DFT results

| Crystal | System | Theory | Remark | Result |
|---|---|---|---|---|
| gaseous SeH(NCO) | name: hydrido(isocyanato)selenium | B2GP-PLYP-D3(BJ)//ωB97X-D3(BJ) | not checked against measurements | first vertical ionization energy 9.24 eV; adiabatic ionization energy (AIE) 9.09 eV; EA_ad 1.55 eV; VDE of the anion 3.55 eV |
| gaseous SiCl2(NH3) | name: amminedichlorosilicon | CCSD(T)//ωB97X-D3(BJ) | not checked against measurements | first vertical ionization energy 8.62 eV; adiabatic ionization energy (AIE) 7.79 eV; adiabatic electron affinity (optimised anion fragmented but still loosely held together) 0.57 eV; vertical photodetachment energy of the anion (loosely associated fragments) 1.68 eV |
| gaseous TiF2Cl2 | name: dichlorodifluorotitanium | B2GP-PLYP-D3(BJ)//ωB97X-D3(BJ) | - | first vertical ionization energy 12.19 eV |
| gaseous HfOF2 | name: difluorooxohafnium | CCSD(T)//ωB97X-D3(BJ) | not checked against measurements | first vertical ionization energy 11.22 eV; adiabatic ionization energy (AIE) 10.37 eV; E(neutral) − E(anion) with both at the neutral equilibrium geometry 1.86 eV; EA_ad 1.97 eV; VDE of the anion 2.06 eV |
| gaseous Pb(OH)4 | name: tetrahydroxolead | ωB97M-V//ωB97X-D3(BJ) | not checked against measurements | first vertical ionization energy 11.35 eV; adiabatic ionization energy (AIE) 10.30 eV; E(neutral) − E(anion) with both at the neutral equilibrium geometry 1.34 eV; EA_ad 2.21 eV; VDE of the anion 3.49 eV |
| gaseous TeH(NCO) | name: hydrido(isocyanato)tellurium | ωB97M-V//ωB97X-D3(BJ) | not checked against measurements | first vertical ionization energy 8.85 eV; adiabatic ionization energy (AIE) 8.73 eV; E(neutral) − E(anion) with both at the neutral equilibrium geometry 0.39 eV; EA_ad 1.62 eV; VDE of the anion 2.98 eV |
| gaseous HfCl3 | name: hafnium trichloride | ωB97M-V//ωB97X-D3(BJ) | not checked against measurements | first vertical ionization energy 8.03 eV; adiabatic ionization energy (AIE) 7.78 eV; E(neutral) − E(anion) with both at the neutral equilibrium geometry 1.30 eV; EA_ad 1.34 eV; VDE of the anion 1.44 eV |
| gaseous MoO2Cl2(OH2) | name: aquadichlorodioxomolybdenum | ωB97M-V//ωB97X-D3(BJ) | not checked against measurements | first vertical ionization energy 11.50 eV; adiabatic ionization energy (AIE) 10.41 eV; E(neutral) − E(anion) with both at the neutral equilibrium geometry 1.43 eV; adiabatic electron affinity (optimised anion fragmented but still loosely held together) 2.83 eV; vertical photodetachment energy of the anion (loosely associated fragments) 3.67 eV |
| gaseous Ir(Me-amd)2 | name: bis(N,N'-dimethylacetamidinato)iridium | PBE0-D3(BJ)//ωB97X-D3(BJ) | not checked against measurements | first vertical ionization energy 6.01 eV |
| gaseous H2NO | name: aminoxyl radical | CCSD(T)//ωB97X-D3(BJ) | not checked against measurements | first vertical ionization energy 9.31 eV; adiabatic ionization energy (AIE) 9.04 eV; EA_ad 0.21 eV; VDE of the anion 0.72 eV |
| gaseous SiMeI2 | name: diiodo(methyl)silicon | B2GP-PLYP-D3(BJ)//ωB97X-D3(BJ) | not checked against measurements | first vertical ionization energy 7.76 eV; adiabatic ionization energy (AIE) 6.90 eV; E(neutral) − E(anion) with both at the neutral equilibrium geometry 1.61 eV; EA_ad 2.52 eV; VDE of the anion 3.09 eV |
| gaseous Co(allyl)(CO)3 | name: (allyl)tricarbonylcobalt | B2GP-PLYP-D3(BJ)//ωB97X-D3(BJ) | not checked against measurements; the double hybrid and the other functionals disagree; spin-contaminated | first vertical ionization energy 9.09 eV; adiabatic ionization energy (AIE) 8.72 eV; adiabatic electron affinity (anion optimises to a rearranged structure) -1.00 eV |
| gaseous TeCl(NHMe) | name: chloro(methylamido)tellurium | CCSD(T)//ωB97X-D3(BJ) | not checked against measurements | first vertical ionization energy 8.45 eV; adiabatic ionization energy (AIE) 8.15 eV; E(neutral) − E(anion) with both at the neutral equilibrium geometry 0.13 eV; EA_ad 1.41 eV; VDE of the anion 2.90 eV |
| gaseous W(OH) | name: hydroxotungsten | r2SCAN-D4//ωB97X-D3(BJ) | not checked against measurements; a ground state's spin is unsure | first vertical ionization energy 7.08 eV; adiabatic ionization energy (AIE) 7.03 eV; E(neutral) − E(anion) with both at the neutral equilibrium geometry 0.93 eV; EA_ad 1.01 eV |
| gaseous CHClBr2 | name: dibromochloromethane | B2GP-PLYP-D3(BJ)//ωB97X-D3(BJ) | - | first vertical ionization energy 10.46 eV |
| gaseous SeI4 | name: selenium tetraiodide | B2GP-PLYP-D3(BJ)//ωB97X-D3(BJ) | not checked against measurements | first vertical ionization energy 8.30 eV; adiabatic ionisation potential (AIP) for forming the rearranged cation 7.62 eV; adiabatic electron affinity (anion optimises to a rearranged structure) 3.78 eV |
| gaseous SF5Cl | name: chloropentafluorosulfur | CCSD(T)//ωB97X-D3(BJ) | not checked against measurements | first vertical ionization energy 12.83 eV; E(neutral) − E(anion) with both at the neutral equilibrium geometry 0.60 eV; VDE of the anion 4.09 eV |
| gaseous InCl2(NiPr2) | name: dichloro(diisopropylamido)indium | B2GP-PLYP-D3(BJ)//ωB97X-D3(BJ) | not checked against measurements | first vertical ionization energy 8.22 eV; adiabatic ionization energy (AIE) 7.61 eV; E(neutral) − E(anion) with both at the neutral equilibrium geometry 0.27 eV; EA_ad 1.70 eV; VDE of the anion 2.56 eV |
| gaseous SiCl2(NMe2)2 | name: dichlorobis(dimethylamino)silane | r2SCAN-D4//ωB97X-D3(BJ) | not checked against measurements | first vertical ionization energy 8.15 eV; adiabatic ionization energy (AIE) 7.55 eV |
| gaseous Rh(C2H4)(CO) | name: carbonyl(ethylene)rhodium | B2GP-PLYP-D3(BJ)//ωB97X-D3(BJ) | not checked against measurements | first vertical ionization energy 8.31 eV; E(neutral) − E(anion) with both at the neutral equilibrium geometry 1.82 eV; EA_ad 2.00 eV; VDE of the anion 2.19 eV |
| gaseous SeOF4 | name: tetrafluorooxoselenium | PBE0-D3(BJ)//ωB97X-D3(BJ) | not checked against measurements | first vertical ionization energy 13.02 eV; adiabatic ionization energy (AIE) 12.07 eV; E(neutral) − E(anion) with both at the neutral equilibrium geometry 1.69 eV; VDE of the anion 5.34 eV |
| gaseous InMe2(NEtMe) | name: (ethylmethylamido)dimethylindium | ωB97M-V//ωB97X-D3(BJ) | not checked against measurements | first vertical ionization energy 7.40 eV; adiabatic ionization energy (AIE) 6.87 eV; EA_ad 0.32 eV; VDE of the anion 1.12 eV |
| gaseous PtMe2(cod) | name: (1,5-cyclooctadiene)dimethylplatinum | B2GP-PLYP-D3(BJ)//ωB97X-D3(BJ) | not checked against measurements | first vertical ionization energy 7.98 eV; adiabatic ionization energy (AIE) 7.67 eV |
| gaseous RhI(CO)3 | name: tricarbonyliodorhodium | r2SCAN-D4//ωB97X-D3(BJ) | not checked against measurements | first vertical ionization energy 8.63 eV; adiabatic ionization energy (AIE) 8.62 eV; EA_ad 2.00 eV |